First-principles data

When the recoil ejection of GeHSiF3 from the surface of H-terminated Si0.5Ge0.5(100)-(2×1) (one H per dimer atom) after addition of 3.3 HF per nm² (single trajectory, recoil energy 6.279 eV, whole GeHSiF3 group kicked along the outward surface normal, 2 Ge–Ge bonds to the surface, group's Ge atom 3.13 Å below the topmost atom, 1.22 nm² cell, 0 K) is calculated with r²SCAN molecular dynamics, the magnetic moment within the GeHSiF3's atomic spheres (at 19.3 fs) is 0.00 μB, the magnetic moment within the GeHSiF3's atomic spheres (at 40.3 fs) is 0.00 μB, the magnetic moment within the GeHSiF3's atomic spheres (at 64.3 fs) is 0.00 μB, the magnetic moment within the GeHSiF3's atomic spheres (at 95.8 fs) is 0.02 μB, the magnetic moment within the GeHSiF3's atomic spheres (at 143.8 fs) is 0.26 μB and the magnetic moment within the GeHSiF3's atomic spheres (at 224.8 fs) is 0.00 μB.